Simulation summary

Crystal & Symmetry & Theory & Remark & Enthalpy of mixing ΔH$_{mix}$ from the Cmmm end members Ti$_4$N and Hf$_4$N [meV per atom] \\
\hline
HfTi3N & Amm2 & r2SCAN-L & doubtful: it includes the strain energy of another functional's geometry & 29.61 \\